HSE06 run on Ba2TiRuO6 (space group Amm2, No. 38) (remark: doubtful) finished: magnetization M = 0.2 μB per atom
PBEsol run on Zr2CrB2 (space group P4/mbm, No. 127) (remark: not the ground state) finished: magnetization M = 0.2 μB per atom
r2SCAN run on CoPb3S4 (space group Cmmm) (remark: not the ground state) finished: magnetization M = 0.4 μB per atom
LDA (VWN) run on PtMn (space group R-3m, No. 166) (remark: not the ground state) finished: magnetization M = 1.9 μB per atom
PBEsol run on Li2MnFeO4 (space group P2), +1.5% uniaxial strain along [010] finished: magnetization M = 0.0 μB per atom
PBEsol run on Mo4Cr3N7 (space group C2/m, No. 12) finished: magnetization M = 0.5 μB per atom
r2SCAN run on Na4AgCoO4 (space group Pmn2_1, No. 31) finished: magnetization M = 0.0 μB per atom
r2SCAN run on Y2Mn2S7 (space group Fd-3m, No. 227) finished: magnetization M = 0.5 μB per atom